compound	space group	system	experiment	theory	remark	result
chalcopyrite ZnGeAs2	I-42d	Pd substituting for Zn, 25% Pd	undoped ZnGeAs2 (chalcopyrite, I-42d): band gap 1.15 eV (300 K)	HSE06 hybrid DFT	-	theoretical maximum gap around the Fermi energy 0.215 eV; theoretical E_gap (HOMO-LUMO) 0.000 eV
Zr₂CoGa₃	P6₃/mmc	-	-	GGA-PBEsol	-	lowest zone-centre optic mode frequency (negative when imaginary) 76.41 cm^-1
Ni₂Sn₃	-	(0001)-cut slab, about 12 Å thick, with Ge for the outermost Sn	-	MGGAC	doubtful	DOS within ~0.2 eV of E_F 0.455 states/eV per atom
Sc6Ru5Sn	C2/m	Lu substituting for Sc (9-fold site), 1 in 12	-	HSE06 hybrid DFT	-	energy of substitution 0.5 eV
Ga5AlP3As3	P3m1	Zn substituting for Ga (site 1 of 5), 1 in 15	-	r2SCAN meta-GGA	-	energy of substitution 0.8 eV
Al₃In₅P₈	C2/m	-	-	r2SCAN meta-GGA	doubtful: the cell and its end members may not have kept one structure	alloy formation enthalpy from the P63/mmc parent compounds AlP and InP 60.52 meV/atom
Ra₂SrPo₃	P-3m1	-	-	TM	doubtful: it includes the strain energy of another functional's geometry	formation energy from the elements -1.5 eV per atom
triplatinum tetroxide (Pt₃O₄)	Pm-3n	-	-	GGA-PBEsol	-	average volume per atom 12 Å3/atom
TiAg₂	P6/mmm	-	-	HSE06 hybrid DFT	-	DOS within ~0.4 eV of E_F 0.654 states/eV per atom
CeGa2	P6/mmm	(11-20) surface, 6.3 Å film	-	GGA-PBEsol	-	DOS within ~0.2 eV of E_F 3.043 states/eV per atom; electron spin polarization in an energy window around E_F 60.92 %; highest spin magnetic moment among all atomic sites 0.822 μ_B
IrCu	C2/m	(100) facet, 4.3 Å film	-	r2SCAN+SOC	-	DOS within ~0.2 eV of E_F 1.467 states/eV per atom
Mg₃YPd₄	P4/mmm	-	-	mBEEF	-	DOS within ~0.4 eV of E_F 0.375 states/eV per atom
Zr₄ZnIn	C2/m	(100) facet, 14.6 Å film	-	r2SCAN meta-GGA	-	average nearest-neighbour interatomic distance 2.913 Å; separation of the film's two opposite outermost atomic planes 13.18 Å; shortest interatomic distance 2.785 Å
Al2Ge2O7	P21/c	(010) surface, 14.4 Å film	-	HSE06 hybrid DFT	doubtful: it includes the strain energy of another functional's geometry	surface energy per unit area 1.1 J/m²
TaW₂Mo₄	Cm	-	-	GGA-PBEsol	-	bulk modulus B 283 GPa
MgCd₄S₃Te₂	I-4m2	(100) facet, 6.5 Å film	-	TM	-	electron affinity (EA) 3.9 eV
Zr₈IrPt₁₅Ag₈	I-4m2	-	-	r2SCAN+SOC	-	DOS within ~0.4 eV of E_F 0.364 states/eV per atom
In₃GaAl₃P₇	Imm2	neutral indium on the aluminum site (In_Al) (site 1 of 3), 28-atom cell	-	r2SCAN meta-GGA	-	theoretical maximum gap around the Fermi energy 1.800 eV; theoretical E_gap (HOMO-LUMO) 1.800 eV
PtCu₂	I4₁/amd	(101) facet, 10.9 Å film	-	GGA-PBEsol	-	work function φ 5.1 eV
InGaSe2	Pmm2	sheet, 1 layer	-	vdW-DF2	-	cleavage energy 0.2 J/m²
Mg₂RuSn	P6₃/mmc	(0001) facet, 8.6 Å film	-	MS-B86bl	doubtful: it includes the strain energy of another functional's geometry	surface energy per unit area 0.9 J/m²
HfCu₂	P6/mmm	(10-11) facet, 6.7 Å film	-	r2SCAN+SOC	-	DOS within ~0.2 eV of E_F 0.724 states/eV per atom
ZrSn₄S₄Se₆	P3m1	neutral zirconium on the tin site (Zr_Sn) (site 3 of 4), 45-atom cell	-	r2SCAN+D3(BJ)	-	theoretical maximum gap around the Fermi energy 0.638 eV; theoretical E_gap (HOMO-LUMO) 0.638 eV
NaPrO₂	I4₁/amd	-	-	PBE0	-	net spin moment 0.5 μ_B/atom
Ga₂AlNP₂	P3m1	-	-	GGA-PBEsol	-	formation energy from the elements -0.3 eV per atom
BaSrPt	F-43m	(110) surface, 15.8 Å film	-	r2SCAN meta-GGA	-	work function φ 2.4 eV
L12 NbRh₃	-	-	-	LAK	-	DOS within ~0.4 eV of E_F 0.630 states/eV per atom
In₂BiSbTe₄	P2/m	selenium substitutional on tellurium (Se_Te) (next to 2 Bi, 3 In and 1 Sb), 1 in 16	-	SevenNet-l3i5+D3(BJ) (machine-learned potential)	-	energy of substitution -0.2 eV
BeHgZn₃Te₅	Imm2	(100) facet, 4.3 Å film	-	GGA-PBEsol	-	surface energy per unit area 0.3 J/m²
Ba₂SrGaO	P4/mmm	-	-	HSE06 hybrid DFT	-	elastic tensor component C33 71.15 GPa; elastic tensor component C44 26.89 GPa; Hill-averaged Poisson ratio 0.237; polycrystalline longitudinal sound velocity 3.653 km s⁻¹; polycrystalline shear wave velocity 2.145 km s⁻¹; elastic-constant Debye temperature T_D 226.3 K
Sr₃MgIn₂	P4/mmm	-	-	PET-OMat-S (machine-learned potential)	doubtful: it relaxed to a cell whose proportions differ from the given one's by over 8%	formation energy from the elements -0.3 eV per atom
TiNiSi-type LaPdSn	-	(001) facet, 15.8 Å film	-	r2SCAN meta-GGA	-	DOS within ~0.2 eV of E_F 0.585 states/eV per atom